Simulation summary

formula, symmetry, measured, functional, result
cubic Cs2HgAsBr6, Fm-3m, -, r2SCAN+rVV10, crystallographic density D_x 5.02 g cm⁻³; formation energy with respect to competing phases 52 meV atom⁻¹; cohesive energy E_c 2.55 eV atom⁻¹; density of states at the Fermi energy 0.19 per eV per atom
tetragonal Hg2CdZnS4, I-42m, -, r2SCAN meta-GGA, crystallographic density D_x 6.11 g cm⁻³; formation energy with respect to competing phases 25 meV atom⁻¹; cohesive energy E_c 2.44 eV atom⁻¹
orthorhombic Sc3CO2, Immm, -, r2SCAN meta-GGA, crystallographic density D_x 4.28 g cm⁻³; formation energy with respect to competing phases -47 meV atom⁻¹; cohesive energy E_c 6.79 eV atom⁻¹; density of states at the Fermi energy 0.22 per eV per atom
monoclinic CaMgF4, C2/c, -, r2SCAN+rVV10, crystallographic density D_x 3.23 g cm⁻³; formation energy with respect to competing phases 38 meV atom⁻¹; cohesive energy E_c 5.30 eV atom⁻¹
GeSi7, P-43m, -, r2SCAN meta-GGA, crystallographic density D_x 2.73 g cm⁻³; formation energy with respect to competing phases 4 meV atom⁻¹; cohesive energy E_c 4.57 eV atom⁻¹
tetragonal thallium monosulfide, I4/mcm, density 7.62 g/cm³ (tetragonal), r2SCAN+rVV10, crystallographic density D_x 7.61 g cm⁻³; formation energy with respect to competing phases -1 meV atom⁻¹; cohesive energy E_c 3.04 eV atom⁻¹
orthorhombic V3Al2B2, Cmmm, -, r2SCAN meta-GGA, crystallographic density D_x 4.70 g cm⁻³; formation energy with respect to competing phases 118 meV atom⁻¹; cohesive energy E_c 5.35 eV atom⁻¹; density of states at the Fermi energy 0.53 per eV per atom
triclinic MgV4O10, P-1, -, r2SCAN+U, crystallographic density D_x 3.40 g cm⁻³; formation energy with respect to competing phases 52 meV atom⁻¹
cubic Bi5Se8, F-43m, -, r2SCAN+rVV10, crystallographic density D_x 6.48 g cm⁻³; formation energy with respect to competing phases 113 meV atom⁻¹; cohesive energy E_c 2.93 eV atom⁻¹; density of states at the Fermi energy 0.38 per eV per atom
rhombohedral V2Mo2O11, R-3m, -, r2SCAN+rVV10, crystallographic density D_x 3.80 g cm⁻³; formation energy with respect to competing phases 117 meV atom⁻¹; cohesive energy E_c 5.72 eV atom⁻¹
natroxalate (sodium ethanedioate), -, -, r2SCAN meta-GGA, crystallographic density D_x 2.39 g cm⁻³; formation energy with respect to competing phases 22 meV atom⁻¹; cohesive energy E_c 5.24 eV atom⁻¹
trigonal Hf6N, P-31m, -, r2SCAN meta-GGA, crystallographic density D_x 13.10 g cm⁻³; formation energy with respect to competing phases 11 meV atom⁻¹; cohesive energy E_c 6.74 eV atom⁻¹; density of states at the Fermi energy 0.66 per eV per atom